Simulation summary

Calculations on the (100) Ag2CuSbSe4 surface (space group I-42m, no. 121) (d_slab = 14.3 Å) with rev-vdW-DF2 yield a density of states within about 0.2 eV of the Fermi energy of 0.416 states/eV per atom.

With PBEsol, we obtain for the (100) Co3Pt4Ni surface (space group I4/mmm, no. 139) (d_slab = 9.4 Å) a surface formation energy of 2.55 J m-2.

Calculations on gallium-site lead in PtNi5Ga2 (space group I4/mmm, no. 139) (substitution level 1/8) with TASK yield a density of states within about 0.4 eV of the Fermi energy of 0.683 states/eV per atom, an electron spin polarization in an energy window around EF of -57.89 %, a total magnetization of the cell of 7.116 Bohr magnetons and a maximum site-projected spin moment of 0.449 Bohr magnetons.

With PBEsol, we obtain for the (010) Sc4BBrCl4 surface (space group C2/m, no. 12) (d_slab = 3.6 Å) a CBM depth below vacuum of 2.84 eV.

Calculations on Sr2Cu3S3O2 (space group Imm2) with v2-sregTM yield a density of states within about 0.4 eV of the Fermi energy of 0.442 states/eV per atom.

With r2SCAN, we obtain for K2HfH4F2 (space group Amm2, no. 38) a formation energy of -1.53 eV per atom.

With r²SCAN+D3(BJ)-ATM, we obtain for a neutral Al vacancy in AuAlS2 (space group P2/c) (32-atom cell, from the pure elements) (remark: doubtful: it includes the strain energy of another functional's geometry) a formation energy E_f of 5.76 eV.

Calculations on the (100) W2B3 surface (space group Imm2, no. 44) (d_slab = 6.1 Å) with HSE06 (remark: doubtful: it includes the strain energy of another functional's geometry) yield a surface formation energy of 3.64 J m-2.

With PBEsol, we obtain for a neutral plutonium vacancy in PuNi2Si2 (space group I4/mmm, no. 139) (40 atoms per supercell) a density of states within about 0.4 eV of the Fermi energy of 1.601 states/eV per atom, an electron spin polarization in an energy window around EF of 5.52 %, a total magnetization of the cell of 6.189 Bohr magnetons and a maximum site-projected spin moment of 4.707 Bohr magnetons.

With MS2, we obtain for the (001) BeAs2 surface (space group P21/c, no. 14) (d_slab = 11.0 Å) a CBM depth below vacuum of 4.82 eV.

With r2SCAN, we obtain for the (001) Ni5Cu4 surface (space group I4/mmm, no. 139) (d_slab = 3.5 Å) (remark: doubtful) a magnetic moment per atom of 0.45 Bohr magnetons per atom.

With HSE06, we obtain for ZrTa8Nb2 (space group C2/m, no. 12) a calculated energy band gap of 0.00 eV.

With r2SCAN, we obtain for perovskite CaHfS3 a volume per atom of 21.9 Å3/atom.

Calculations on BaRh3Zn2 (space group P6/mmm, no. 191) with PET-OMat-S (machine-learned potential) yield a bulk modulus K of 104 GPa.

With PBEsol, we obtain for a neutral barium vacancy in Ba2Ga3Sn5 (space group P-4m2, no. 115) (30-atom cell, μi = μi(pure element)) a formation energy E_f of 2.68 eV.

Calculations on MnAl2O4 spinel with PBEsol+U+SOC (remark: not the ground state) yield a magnetic moment per atom of 0.71 Bohr magnetons per atom.